DFT results

LDA run on AlVSe2Te2 in Pm (remark: doubtful: it includes the strain energy of another functional's geometry) finished: enthalpy of formation = -0.45 eV per atom
rev-vdW-DF2 run on GeBiSbTe4 in R3m, two-dimensional (2D) nanosheet, 1-layer finished: enthalpy of formation = -0.10 eV per atom
PBE run on ordered Cs0.25Rb0.75I0.5Br0.5 in I4/mmm finished: enthalpy of formation = -1.71 eV per atom
PBE run on Au3CuSn4 in C2/m (remark: doubtful: it includes the strain energy of another functional's geometry) finished: enthalpy of formation = -0.14 eV per atom
PBE run on ordered Zr0.5Ti0.5N in P4/mmm finished: enthalpy of formation = -1.68 eV per atom
optB88-vdW run on Mo3ReS8 in Pmm2 (remark: doubtful: it includes the strain energy of another functional's geometry) finished: enthalpy of formation = -0.93 eV per atom
LDA run on ordered In0.25Ga0.75Te0.25Se0.75 in P3m1 (remark: doubtful: it includes the strain energy of another functional's geometry) finished: enthalpy of formation = -0.44 eV per atom
r²SCAN run on β-InGaO3 finished: enthalpy of formation = -1.97 eV per atom
PBE run on Pd6Si2Ge in P-6 (remark: doubtful: it includes the strain energy of another functional's geometry) finished: enthalpy of formation = -0.63 eV per atom
PET-OMat-S (machine-learned potential) run on Ta4Nb4C5P3 in Cm finished: enthalpy of formation = -0.30 eV per atom
PBE run on Ga2Al2NAsP2 in Pm finished: enthalpy of formation = -0.35 eV per atom
PBEsol run on ZrSi2GeO8 in P2/m finished: enthalpy of formation = -2.61 eV per atom